LiAgH2F4 [No. 10] was studied in vdW-DF2, where its mixing enthalpy with respect to R-3m AgHF2 and R-3m LiHF2 equals 16.16 meV atom⁻¹.